DFT results

Cs₂Mn₃Te₄ (Ibam, #72), compare: mixture by LDA against the same mixture → formation energy with respect to competing phases (LDA) -61 meV per atom
T2-MgAl2C2 (P-3m1) by HSE06 → calculated minimum vertical gap between the valence and conduction bands 3.84 eV
antiperovskite Sc₃AlC (Pm-3m, #221) by r2SCAN → bulk modulus B0 106 GPa
Li₆Hg₂S₅ (Fmm2, #42) by r2SCAN → net spin moment 0.00 μ_B/atom